Calculations on La2HgO4 (C2/m) with HSE06 yield a calculated bandgap energy of 3.80 eV.